| crystal | system | functional | remark | harmonic wavenumber [1/cm] |
|---|---|---|---|---|
| OH-terminated α-cristobalite SiO2(101) with 4.9 single Si-OH groups per nm² | loss peak (mostly the O-H stretch of weakly hydrogen-bonded OH bonded to Si; the lower in wavenumber of 2 such) in the infrared difference spectrum (after less before, reacting groups only, field normal to the surface, 20 cm-1 line width) of the step O-H* + InMe3 → O-InMe2* + CH4, 1.6 nm² surface cell | r2SCAN+rVV10 | such values missed their lab check in r2SCAN+rVV10; the product may have lower forms | 3697 |